Simulation summary

- the gas-phase reaction GaMe2(NHtBu) → GaMe2(NH2) + Me2C=CH2: PBE0-D3(BJ) imaginary frequency of the transition state (absolute value) 1294 1/cm, breaking C-H bond length in the transition state 1.653 Å, breaking N-C bond length in the transition state 1.577 Å, N···H separation in the TS structure for the nascent bond 1.163 Å
- gas-phase reaction Se(NEtMe)2 → SeH(NEtMe) + MeN=CHMe: PBE0-D3(BJ) imaginary frequency of the transition state (absolute value) 474 1/cm, breaking C-H bond length in the transition state 1.318 Å, breaking Se-N bond length in the transition state 2.474 Å, Se···H separation in the TS structure for the nascent bond 1.786 Å
- gas-phase reaction NiCl2 + SiH4 → NiHCl + SiH3Cl: PBE0-D3(BJ) imaginary frequency of the transition state (absolute value) 178 1/cm, breaking Si-H bond length in the transition state 1.727 Å, breaking Ni-Cl bond length in the transition state 2.216 Å, Ni···H separation in the TS structure for the nascent bond 1.593 Å, Cl···Si separation in the TS structure for the nascent bond 2.363 Å
- gas-phase reaction GeH3(iPr) → GeH2 + C3H8: PBE0-D3(BJ) imaginary frequency of the transition state (absolute value) 1092 1/cm, breaking Ge-H bond length in the transition state 1.530 Å, breaking Ge-C bond length in the transition state 2.373 Å, C···H separation in the TS structure for the nascent bond 1.677 Å
- gas-phase reaction SiHMe3 + H2O → SiHMe2(OH) + CH4: PBE0-D3(BJ) imaginary frequency of the transition state (absolute value) 1050 1/cm, breaking O-H bond length in the transition state 1.112 Å, breaking Si-C bond length in the transition state 2.249 Å, C···H separation in the TS structure for the nascent bond 1.494 Å, Si···O separation in the TS structure for the nascent bond 1.912 Å
- gas-phase reaction NbH5 + NH3 → NbH4(NH2) + H2: ωB97M-V imaginary frequency of the transition state (absolute value) 1369 1/cm, breaking N-H bond length in the transition state 1.316 Å, breaking Nb-H bond length in the transition state 1.834 Å, transition-state H-H bond length (bond being formed) 1.072 Å, Nb···N separation in the TS structure for the nascent bond 2.130 Å
- gas-phase reaction AlH2(iPr-amd) → AlH2(CH3) + CH3CH(CH3)NCNCH(CH3)CH3, iPr-amd: N,N'-diisopropylacetamidinate: PBE0-D3(BJ) (remark: a bond opens before this saddle, over an unknown barrier) magnitude of the imaginary frequency at the transition state 430 1/cm, d_TS(C–C) of the breaking bond 2.124 Å, Al-N bond length in the transition state (breaking bond) 3.606 Å, TS Al···C distance (bond formation) 2.101 Å
- gas-phase reaction GeBr4 + H2O → GeBr3(OH) + HBr: PBE0-D3(BJ) imaginary frequency of the transition state (absolute value) 185 1/cm, breaking O-H bond length in the transition state 1.103 Å, breaking Ge-Br bond length in the transition state 2.997 Å, Br···H separation in the TS structure for the nascent bond 1.799 Å, Ge···O separation in the TS structure for the nascent bond 1.894 Å
- gas-phase reaction SiH2(NEt2)2 + NH3 → SiH2(NH2)(NEt2) + HNEt2: PBE0-D3(BJ) imaginary frequency of the transition state (absolute value) 1302 1/cm, breaking N-H bond length in the transition state 1.346 Å, breaking Si-N bond length in the transition state 1.899 Å, N···H separation in the TS structure for the nascent bond 1.246 Å, Si···N separation in the TS structure for the nascent bond 2.032 Å
- gas-phase reaction Al(iPr-amd)(CH3)2 → Al(CH3CH(CH2)NC(CH3)NCH(CH3)CH3)(CH3) + CH4, iPr-amd: N,N'-diisopropylacetamidinate: PBE0-D3(BJ) magnitude of the imaginary frequency at the transition state 1359 1/cm, C-H bond length in the transition state (breaking bond) 1.603 Å, Al-C bond length in the transition state (breaking bond) 2.222 Å, TS C···H distance (bond formation) 1.361 Å
- the gas-phase reaction B(NEt2)3 → BH(NEt2)2 + EtN=CHMe: PBE0-D3(BJ) imaginary frequency of the transition state (absolute value) 528 1/cm, breaking C-H bond length in the transition state 1.784 Å, breaking B-N bond length in the transition state 1.729 Å, B···H separation in the TS structure for the nascent bond 1.308 Å
- gas-phase reaction Hf(iPr)(NMe2)3 → HfH(NMe2)3 + propene: PBE0-D3(BJ) imaginary frequency of the transition state (absolute value) 228 1/cm, breaking C-H bond length in the transition state 1.847 Å, breaking Hf-C bond length in the transition state 2.546 Å, Hf···H separation in the TS structure for the nascent bond 1.899 Å
- gas-phase reaction Nb(OEt)5 + HF → NbF(OEt)4 + EtOH: PBE0-D3(BJ) imaginary frequency of the transition state (absolute value) 128 1/cm, breaking F-H bond length in the transition state 1.046 Å, breaking Nb-O bond length in the transition state 2.063 Å, O···H separation in the TS structure for the nascent bond 1.337 Å, Nb···F separation in the TS structure for the nascent bond 2.427 Å
- the gas-phase reaction W(OEt)6 → WH(OEt)5 + MeCHO: PBE0-D3(BJ) imaginary frequency of the transition state (absolute value) 226 1/cm, breaking C-H bond length in the transition state 1.595 Å, breaking W-O bond length in the transition state 2.785 Å, W···H separation in the TS structure for the nascent bond 1.771 Å
- the gas-phase reaction SiH2Br2 + H2O → SiH2Br(OH) + HBr: PBE0-D3(BJ) imaginary frequency of the transition state (absolute value) 162 1/cm, breaking O-H bond length in the transition state 1.075 Å, breaking Si-Br bond length in the transition state 2.787 Å, Br···H separation in the TS structure for the nascent bond 1.867 Å, Si···O separation in the TS structure for the nascent bond 1.774 Å
- the gas-phase reaction SiMe3(OEt) + H2O → SiMe3(OH) + EtOH: PBE0-D3(BJ) imaginary frequency of the transition state (absolute value) 501 1/cm, breaking O-H bond length in the transition state 1.348 Å, breaking Si-O bond length in the transition state 1.910 Å, O···H separation in the TS structure for the nascent bond 1.079 Å, Si···O separation in the TS structure for the nascent bond 1.943 Å
- gas-phase reaction Rh(EtCp)(chd) + NH3 → Rh(NH2)(chd) + EtCpH, chd: 1,3-cyclohexadiene: PBE0-D3(BJ) imaginary frequency of the transition state (absolute value) 463 1/cm, breaking N-H bond length in the transition state 1.608 Å, breaking Rh-C bond length in the transition state 3.121 Å, C···H separation in the TS structure for the nascent bond 1.198 Å, Rh···N separation in the TS structure for the nascent bond 2.049 Å
- the gas-phase reaction Sb(OEt)3 + NH3 → Sb(NH2)(OEt)2 + EtOH: PBE0-D3(BJ) imaginary frequency of the transition state (absolute value) 280 1/cm, breaking N-H bond length in the transition state 1.466 Å, breaking Sb-O bond length in the transition state 2.235 Å, O···H separation in the TS structure for the nascent bond 1.073 Å, Sb···N separation in the TS structure for the nascent bond 2.204 Å
- the gas-phase reaction TiCp2(OiPr)2 → TiCp2H(OiPr) + Me2CO: PBE0-D3(BJ) imaginary frequency of the transition state (absolute value) 254 1/cm, breaking C-H bond length in the transition state 1.340 Å, breaking Ti-O bond length in the transition state 2.757 Å, Ti···H separation in the TS structure for the nascent bond 1.813 Å
- gas-phase reaction W(NEt2)5 → W(NHEt)(NEt2)4 + C2H4: PBE0-D3(BJ) imaginary frequency of the transition state (absolute value) 916 1/cm, breaking C-H bond length in the transition state 1.690 Å, breaking N-C bond length in the transition state 1.531 Å, N···H separation in the TS structure for the nascent bond 1.152 Å
- gas-phase reaction ZnH(NMe2) → Zn + HNMe2: PBE0-D3(BJ) imaginary frequency of the transition state (absolute value) 1069 1/cm, breaking Zn-H bond length in the transition state 1.625 Å, breaking Zn-N bond length in the transition state 2.021 Å, N···H separation in the TS structure for the nascent bond 1.816 Å
- gas-phase reaction AlH2Me → AlH + CH4: PBE0-D3(BJ) imaginary frequency of the transition state (absolute value) 1316 1/cm, breaking Al-H bond length in the transition state 1.576 Å, breaking Al-C bond length in the transition state 2.245 Å, C···H separation in the TS structure for the nascent bond 1.718 Å
- the gas-phase reaction VH4 + NH3 → VH3(NH2) + H2: PBE0-D3(BJ) imaginary frequency of the transition state (absolute value) 1284 1/cm, breaking N-H bond length in the transition state 1.294 Å, breaking V-H bond length in the transition state 1.711 Å, transition-state H-H bond length (bond being formed) 1.115 Å, V···N separation in the TS structure for the nascent bond 1.958 Å
- the gas-phase reaction Zn(OEt)2 → Zn(OH)(OEt) + C2H4: PBE0-D3(BJ) imaginary frequency of the transition state (absolute value) 1588 1/cm, breaking C-H bond length in the transition state 1.532 Å, breaking O-C bond length in the transition state 1.711 Å, O···H separation in the TS structure for the nascent bond 1.151 Å
- gas-phase reaction Mo(OEt)5 → Mo(OH)(OEt)4 + C2H4: PBE0-D3(BJ) imaginary frequency of the transition state (absolute value) 1192 1/cm, breaking C-H bond length in the transition state 1.247 Å, breaking O-C bond length in the transition state 2.183 Å, O···H separation in the TS structure for the nascent bond 1.525 Å
- gas-phase reaction TiMe4 + H2O → TiMe3(OH) + CH4: PBE0-D3(BJ) imaginary frequency of the transition state (absolute value) 996 1/cm, breaking O-H bond length in the transition state 1.148 Å, breaking Ti-C bond length in the transition state 2.304 Å, C···H separation in the TS structure for the nascent bond 1.473 Å, Ti···O separation in the TS structure for the nascent bond 2.070 Å
- gas-phase reaction SiHMe(OEt)2 → SiHMe(OH)(OEt) + C2H4: PBE0-D3(BJ) imaginary frequency of the transition state (absolute value) 1893 1/cm, breaking C-H bond length in the transition state 1.346 Å, breaking O-C bond length in the transition state 1.967 Å, O···H separation in the TS structure for the nascent bond 1.319 Å
- gas-phase reaction InMe2(OiPr) + H2O → InMe2(OH) + iPrOH: PBE0-D3(BJ) imaginary frequency of the transition state (absolute value) 748 1/cm, breaking O-H bond length in the transition state 1.193 Å, breaking In-O bond length in the transition state 2.198 Å, O···H separation in the TS structure for the nascent bond 1.231 Å, In···O separation in the TS structure for the nascent bond 2.228 Å
- gas-phase reaction SiEt4 → SiHEt3 + C2H4: PBE0-D3(BJ) imaginary frequency of the transition state (absolute value) 829 1/cm, breaking C-H bond length in the transition state 1.416 Å, breaking Si-C bond length in the transition state 2.313 Å, Si···H separation in the TS structure for the nascent bond 1.625 Å
- gas-phase reaction Co(EtCp)2 + H2O → Co(EtCp)(OH) + EtCpH: PBE0-D3(BJ) (remark: a ground state's spin is unsure) imaginary frequency of the transition state (absolute value) 1110 1/cm, breaking O-H bond length in the transition state 1.327 Å, breaking Co-C bond length in the transition state 3.037 Å, C···H separation in the TS structure for the nascent bond 1.303 Å, Co···O separation in the TS structure for the nascent bond 1.881 Å
- gas-phase reaction CrO2Cl2 + HF → CrO2FCl + HCl: PBE0-D3(BJ) imaginary frequency of the transition state (absolute value) 556 1/cm, breaking F-H bond length in the transition state 1.256 Å, breaking Cr-Cl bond length in the transition state 2.543 Å, Cl···H separation in the TS structure for the nascent bond 1.444 Å, Cr···F separation in the TS structure for the nascent bond 1.903 Å
- gas-phase reaction WO2I2 + H2 → WO2HI + HI: PBE0-D3(BJ) imaginary frequency of the transition state (absolute value) 125 1/cm, d(H-H) of the breaking bond in the transition state 1.233 Å, breaking W-I bond length in the transition state 3.230 Å, I···H separation in the TS structure for the nascent bond 1.739 Å, W···H separation in the TS structure for the nascent bond 1.763 Å